DFT results

We ran r²SCAN on an O atom (bonded to 2 In and 3 Zn; to 2 In and 2 Zn without the defect; 3.79 Å from the defect) at interstitial H (charge -1; as a hydroxyl; nearest metals Zn at 2.2 Å, Zn at 2.3 Å, In at 2.5 Å, In at 2.6 Å and In at 2.6 Å) in a-InZnO (In:Zn = 1:3) (remark: such values missed their lab check; a learned potential made the glass; it may ionize in a larger cell; metals trap two of the electrons, and in HSE06 such forms are almost never as stable as charge +1; includes a lasting rearrangement of the glass; the sign means little, as η is near 1) and found that its ¹⁷O QCC (C_Q) is 1.31 MHz and its electric field gradient asymmetry parameter is 0.96.
When oxygen vacancy with incorporated hydrogen near the interface between amorphous HfO2 and the amorphous InGaZnO4 beneath it (1.1 Å into the amorphous HfO2 from interface 1) is calculated with r²SCAN (remark: one site in one model; one charge is only metastable; the passivant doesn't stay bonded at the defect; a nearby site is lower; a lower state of another sort isn't counted; includes a wider rearrangement of the stack; its depth differs with its charge; the same calculation in HSE06 missed its lab check), the thermodynamic transition level ε(+3/+2) relative to the valence band maximum of amorphous InGaZnO4 is 4.31 eV.
When a neutral Mg atom interacting with a neutral V atom in vacuum (lowest electronic state found) is calculated with scalar-relativistic r2SCAN, the E(HOMO) at a distance of 0.45 Å is -3.63 eV, the E(HOMO) at a distance of 0.5 Å is -3.96 eV, the E(HOMO) at a distance of 0.6 Å is -4.27 eV, the E(HOMO) at a distance of 0.7 Å is -4.24 eV, the E(HOMO) at a distance of 0.8 Å is -3.94 eV and the E(HOMO) at a distance of 0.9 Å is -3.03 eV.
When an isolated Cu adatom on Co(0001) whose top layer contains Mo at a fraction of 1/4 is calculated with RPBE (remark: not checked against measurements; the added element's arrangement is assumed), the minimum activation energy for surface diffusion by hopping is 0.252 eV.
When the yttrium aluminum silicide YAl2Si2 (P-3m1, no. 164) (r2SCAN structure) is calculated with r2SCAN+SOC + Boltzmann transport with a constant mean free path (remark: the same calculation in r2SCAN missed its lab check; so anisotropic that a polycrystal's value can lie far from the mean), the apparent Hall density at T = 295 K based on the magnitude of the average RH is 1.05 ×10²² cm⁻³ and the μH/λ at 295 K (mean free path λ in nm) is 3.37 cm²/Vs.
When substitutional F on the O site in amorphous Ga-Zn-O (Ga:Zn = 2:1) (at an O site originally bonded to Ga at 1.80 Å, Ga at 1.84 Å, Zn at 2.13 Å) is calculated with r²SCAN (remark: a learned potential made the glass; not checked against measurements; one site in one model; the ion has left its site, so it's more like an interstitial near a neutral vacancy), the (-1/+1) CTL below the CBM is -0.39 eV.
When N at a subsurface interstitial site of Pt(111) (the most weakly bound atom of an adsorbed layer of 4.2 N atoms/nm² (2 per cell), with the others left on the surface, most stable site up to 2.15 Å deep) is calculated with r2SCAN+rVV10 on rescaled rev-vdW-DF2 geometries (remark: the same calculation in rev-vdW-DF2 missed its lab check on pure metals; reference state: metastable, as a structure with two adatoms bonded lies lower), the relative energy vs. surface N is 0.58 eV.
When CHCHCC adsorbed on Si/Ti-terminated C54-TiSi2(131) (axes a < b < c) is calculated with r2SCAN+rVV10//rev-vdW-DF2 (remark: the same calculation in rev-vdW-DF2 missed its lab check), the ΔE_form (ref. CH4(g) and H2(g)) is 5.01 eV.
When a C atom (in C5HF6O2; bonded to O and 2 C, and to O of the surface) of reacted hexafluoroacetylacetone (enol) (split into C5HF6O2 (on Ga and O) and H (on O)) on clean β-Ga2O3(010) surface (coverage 0.73 per nm²) is calculated with r2SCAN on r2SCAN+rVV10 geometries (remark: the surface is metastable, as it has a lower form; other products may be lower), the Bader charge on C in the ground state is 1.18 e, the Bader atomic charge q(C) in the core-hole final state, hole charge counted is 0.09 e and the gain in QTAIM electron population of the adsorbate due to the core hole (exaggerates the charge transfer) is 0.61.
We ran r2SCAN ΔSCF on r2SCAN+rVV10 geometries on an N atom (bonded to 3 Si, and to Al of the surface) of intact adsorbed trisilylamine on bare alpha-Al2O3 (0001) (coverage 0.73 per nm²) (remark: not checked against measurements; at best metastable, as a reacted form is lower) and found that its ΔBE(N 1s) vs. gas-phase SiH3(NSi2H6) (reference N bonded to 3 Si) is -0.74 eV, its N 1s binding-energy shift excluding final-state relaxation, relative to N coordinated to 3 Si in gaseous SiH3(NSi2H6) is 0.36 eV and its final-state effect on the N 1s core-electron binding energy shift from N bonded to 3 Si in gaseous SiH3(NSi2H6) is -1.10 eV.
We ran r²SCAN on hcp Ru (11-21)[1-100] symmetric tilt grain boundary containing S (one solute atom per 0.84 nm²) (remark: not checked against measurements; the host has moments that may be an artifact) and found that its E_seg^FS (substitutional site in bulk Ru → most stable site on either fracture surface, negative = bound) is -4.99 eV.
We ran optB88-vdW//rev-vdW-DF2 on the reaction TaCp(CO)4* → TaCp(CO)3* + CO* on Si-terminated TaSi2(10-12) (remark: the same calculation in rev-vdW-DF2 missed its lab check; the surface itself rearranges; no saddle, and the path may rise further) and found that its maximum energy along the proposed reaction path, relative to the adsorbed reactant is 0.28 eV.